Benchmark for Zn4P6N12Se (I-43m)

Lattice constant a: calculated: HSE 8.235 Å; r²SCAN 8.225 Å | lab: 8.239 Å (cubic)
Density: calculated: r²SCAN 4.14 g/cm³ | lab: 4.12 g/cm³ (cubic, calculated from X-ray cell)